Simulation summary

amorphous InGaZnO4, H atom (of a hydroxyl; nearest O at 0.969 and 2.47 Å; its O has Zn at 2.08 Å (which has 4 O), In at 2.22 Å (6 O), Zn at 2.26 Å (5 O)) at interstitial H (charge -1; as a hydroxyl; nearest metals Zn at 2.4 Å, Zn at 2.5 Å, In at 2.6 Å, Zn at 3.0 Å and Ga at 3.4 Å) by HSE06 on r²SCAN geometries (remark: such values missed their lab check, which had only other elements; a learned potential made the glass; metals trap two of the electrons, and in HSE06 such forms are almost never as stable as charge +1) -> quadrupole coupling C_Q of ²H 0.298 MHz, field-gradient asymmetry η 0.04
amorphous indium-zinc oxide (1:1 In:Zn), H atom (neighbours In at 1.85 Å (which has 4 O), Zn at 1.86 Å (4 O); nearest O at 2.72 and 2.80 Å) at an O vacancy holding two H (charge +2; as one H on metal and a hydroxyl; the missing O was bonded to 2 In and 1 Zn; nearest metals Zn at 1.9 Å, In at 2.0 Å, In at 2.3 Å, In at 3.2 Å and In at 3.4 Å) by DFT (r2SCAN) (remark: such values missed their lab check, which had only other elements; a learned potential made the glass) -> quadrupole coupling C_Q of ²H 0.049 MHz, field-gradient asymmetry η 0.49
amorphous indium-gallium oxide (3:1 In:Ga), H atom (neighbours Ga at 1.69 Å (which has 3 O), In at 1.99 Å (5 O); nearest O at 2.73 and 2.76 Å) at an O vacancy holding one H (charge +1; as H on metal; the missing O was bonded to 2 In and 2 Ga; nearest metals Ga at 2.0 Å, In at 2.1 Å, Ga at 2.3 Å, In at 2.7 Å and Ga at 3.3 Å) by LAK on r²SCAN geometries (remark: such values missed their lab check, which had only other elements; a learned potential made the glass) -> quadrupole coupling C_Q of ²H 0.069 MHz, field-gradient asymmetry η 0.23